Calculated properties

According to PET-OMat-S (machine-learned potential), La1 Rh1 Sn2 in P21/m, No. 11 has an average volume per atom of 24.0 Å3/atom.

According to GGA-PBEsol, ordered Mn3Al0.75Ga0.25 in Im-3m, No. 229 has an average volume per atom of 11.6 Å3/atom.

At the MACE-MPA-0 (machine-learned potential) level, Ag3 Na1 Se4 Zr1 in P-43m, No. 215 shows an average volume per atom of 28.6 Å3/atom.

According to r²SCAN, As1 Ir1 Te1 in P213, No. 198 has an average volume per atom of 19.9 Å3/atom.

At the r²SCAN+D3(BJ) level, S1 Se6 Te1 Zr4 in Pm, No. 6 shows an average volume per atom of 26.4 Å3/atom.

According to mBEEF, Cd3SbBr3 in Pm-3m has an average volume per atom of 28.9 Å3/atom.

At the MACE-MPA-0 (machine-learned potential) level, Co2 Mo1 Ti3 in P4/mmm, No. 123 shows an average volume per atom of 14.1 Å3/atom.

At the PET-OMAD-S+D3(BJ) (machine-learned potential) level, Be1 Cd1 S2 Te2 Zn2 in Pm, No. 6 shows an average volume per atom of 22.6 Å3/atom.

According to GGA-PBEsol, Ag1 B1 Pd1 Pt1 in R3m, No. 160 has an average volume per atom of 13.9 Å3/atom.

According to r²SCAN, NbMo in Pm-3m has an average volume per atom of 16.7 Å3/atom.

At the GGA-PBEsol level, N1 V2 Zn1 in R-3m, No. 166 shows an average volume per atom of 11.3 Å3/atom.

According to r²SCAN+D3(BJ)-ATM, F6 Mg1 Mo1 in C2/m, No. 12 has an average volume per atom of 12.7 Å3/atom.

According to r²SCAN, Ba1 In2 Te4 in P4/nbm, No. 125 has an average volume per atom of 38.7 Å3/atom.

According to HSE, Bi4 Mg2 Ni4 Ti1 Zr1 in I-4, No. 82 has an average volume per atom of 19.3 Å3/atom.

According to PET-OMat-S (machine-learned potential), Ba2 H2 Se1 in P-3m1, No. 164 has an average volume per atom of 27.8 Å3/atom.

According to GGA-PBEsol, Ca1 In1 Mg1 in P4/nmm, No. 129 has an average volume per atom of 27.2 Å3/atom.